Q: What does DFT (PBE) give for ordered Si0.5Sn0.25Ge0.25 [No. 123]?
A: The compression modulus is 72 GPa.

Q: What does PET-OMat-S+D3(BJ) (machine-learned potential) give for Ga3AlIn2N6 [No. 8]?
A: The compression modulus is 159 GPa.

Task: estimate the PET-OMat-S (machine-learned potential) result for CdPb3Se2Te2 [No. 160].
Answer: compression modulus 43 GPa

Task: estimate the MACE-MPA-0+D3(BJ) (machine-learned potential) result for In8Te2Se5S [No. 6].
Answer: compression modulus 25 GPa